one-shot HSE06 on r2SCAN+rVV10 orbitals and geometries gives a free-standing (0001) film of 4 cation layers cut from hexagonal (P-3m1) La2O3 (2×2 slab with H2O adsorbed on both sides, 3 per 53 Å² on each, indexed to a 3.9 × 3.9 × 6.1 Å cell) (remark: the same calculation in r2SCAN+rVV10 missed its lab check; the film left that phase as it relaxed, and what it became depends on the search; the phase may yet survive in DFT) an energy change from the bare film (per H2O taken up, negative if favorable) of -1.286 eV. LDA on r2SCAN+rVV10 geometries gives a substrate-free HfO2 film 6 cation layers thick, cut parallel to the (110) plane of the tetragonal P42/nmc crystal (each surface loses 2 O per 26 Å² cell and gains 2 F per O lost, hkl referred to a 3.6 × 3.6 × 5.2 Å cell) (remark: not checked against measurements; it may have no barrier to the lower form; the bare film was held to its symmetry; only metastable) an energy change from the bare film (per O replaced by 2 F, taking up HF and giving off H2O, negative if favorable) of -3.012 eV. LDA on r2SCAN+rVV10 geometries gives a vacuum-separated Hf0.5Zr0.5O2 (001) slab containing 2 cation planes and constructed from the non-centrosymmetric orthorhombic structure (space group Pca2_1) (Ps along c, interleaved Hf and Zr atomic layers, double-sided H2O adsorption, 2 per side per 26 Å² cell) (remark: the same calculation in r2SCAN+rVV10 missed its lab check; includes the effect of the field from its faces' net charge; it may have no barrier to the lower form; rough, as the bare film leaves this phase; only metastable) an energy change from the bare film (per H2O taken up, negative if favorable) of -1.712 eV. r2SCAN on r2SCAN+rVV10 geometries predicts that a free-standing (011) film of 4 cation layers cut from polar orthorhombic (Pca21) ZrO2 (polar axis c, with 1 × (F⁻ added on the positive face and O replaced by F on the negative face) per 38 Å² cell) (remark: not checked against measurements; rough, as the bare film leaves this phase) has an energy change from the bare film (per pair of charges put on the faces, taking up HF and giving off H2O, negative if favorable) of -1.774 eV.